DFT results

BS2 (P21/c), Ge substituting for B (site 2 of 2), 1 in 8 / PBEsol+D3 (remark: doubtful) / net magnetic moment of the simulation cell (spin only): 0.319 μB / max. atomic spin moment m<sub>s</sub>: 0.030 μB
L21 MnCu<sub>2</sub>In / PBEsol+DMFT / max. long-lived d moment (PM state): 3.572 μB / maximum instantaneous local moment of a d shell: 3.695 μB
Zr4N (Pm-3m), neutral Zr vacancy (12-fold site), 40-atom cell, N-rich / vdW-DF-C09 (remark: doubtful: it includes the strain energy of another functional's geometry) / formation energy: 1.54 eV
monoclinic Pt<sub>5</sub>Ag<sub>7</sub> (Pm, no. 6), V<sub>Pt</sub><sup>0</sup> defect (site 1 of 5), 36-atom supercell / r2SCAN+SOC / density of states within about 0.4 eV of the Fermi energy: 0.471 states/eV per atom
hexagonal Mn<sub>6</sub>Cu<sub>5</sub>AuGa<sub>6</sub> (P-62m, no. 189), large pair separation / r2SCAN / density of states within about 0.4 eV of the Fermi energy: 0.446 states/eV per atom / spin polarization near E<sub>F</sub>: -53.87 % / net magnetic moment of the simulation cell (spin only): 44.63 μB / max. atomic spin moment m<sub>s</sub>: 3.883 μB
orthorhombic ScAlN<sub>2</sub> (Pmm2, no. 25), V<sub>N</sub><sup>0</sup> defect (site 6 of 6), 48-atom supercell / HSE06 / calculated largest gap near E<sub>F</sub>: 1.271 eV / calculated energy gap between occupied and unoccupied states: 0.000 eV
rhombohedral Te<sub>2</sub>Se (R3m, no. 160), Se<sub>Te</sub><sup>0</sup> defect (3-fold site), in the tellurium-rich limit, using a cell of 48 atoms / TM (remark: doubtful: it includes the strain energy of another functional's geometry) / formation energy: -0.10 eV
rhombohedral MoS<sub>2</sub> / GFN1-xTB (tight binding) (remark: doubtful: it relaxed to a cell whose proportions differ from the given one's by over 8%) / calculated largest gap near E<sub>F</sub>: 1.046 eV / calculated energy gap between occupied and unoccupied states: 1.046 eV
trigonal Ge (P-3m1, no. 164), Ta<sub>Ge</sub> defect, substituted fraction x = 1/36 / B3PW91 (remark: doubtful: the k-mesh, or the interpolation on it, may be too coarse) / calculated largest gap near E<sub>F</sub>: 0.613 eV / calculated energy gap between occupied and unoccupied states: 0.613 eV / net magnetic moment of the simulation cell (spin only): 3 μB / max. atomic spin moment m<sub>s</sub>: 1.034 μB
chalcopyrite ZnSiP2 (I-42d), Sn substituting for Si, 1 in 8 / r2SCAN / lattice constant a: 5.413 angstrom / lattice constant c: 10.57 angstrom / average distance from the impurity site to the 4 nearest atoms: 2.473 angstrom / relative change in mean atomic volume: 2.296 %
double perovskite La<sub>2</sub>CoPtO<sub>6</sub>, (010) facet, 11.6 Å thick / optB88-vdW / VBM depth below vacuum: 4.87 eV
CaMg4Ag2 (P42/mnm), neutral Ca vacancy, 28-atom cell, from the pure elements / PBEsol / formation energy: 2.59 eV